First-principles data

ωB97X-D3(BJ) gives gaseous TeI⁺ (triplet, cation of: tellurium monoiodide) a distance between the tellurium and iodine atoms of 2.521 Å.